DFT results

Compound	Space group	Functional	Result
Cs2Ag2TiS4	P42/mcm	Boltzmann transport at a constant relaxation time (r2SCAN's bands fitted to HSE06's, with spin-orbit coupling)	n-type PF_max (600 K, τ = 10 fs) 8.8 μW/(cm K²); maximum n-type power factor along the best axis at 600 K (τ = 10 fs) 9.3 μW/(cm K²); p-type PF_max (600 K, τ = 10 fs) 12.9 μW/(cm K²); (S²σ)_max for hole doping along the highest-PF axis (CRTA, τ = 10 fs, T = 600 K) 18.8 μW/(cm K²); electron transport effective mass at 600 K and a carrier density of 10²¹ cm⁻³ 1.90 m_e; Seebeck coefficient at 600 K and an electron concentration of 10²¹ cm⁻³ in the constant relaxation time approximation -37.1 μV K⁻¹
Cd1 Mg2 S4 Zn1	I-42m	Boltzmann transport at a constant relaxation time (r2SCAN's bands fitted to HSE06's, with spin-orbit coupling)	n-type PF_max (600 K, τ = 10 fs) 5.4 μW/(cm K²); maximum n-type power factor along the best axis at 600 K (τ = 10 fs) 5.6 μW/(cm K²); p-type PF_max (600 K, τ = 10 fs) 55.5 μW/(cm K²); (S²σ)_max for hole doping along the highest-PF axis (CRTA, τ = 10 fs, T = 600 K) 57.9 μW/(cm K²); hole conductivity effective mass at p = 10²¹ cm⁻³ and 600 K 1.27 m_e; CRTA Seebeck coefficient α at a p-type doping level of 10²¹ cm⁻³ and 600 K 158.3 μV K⁻¹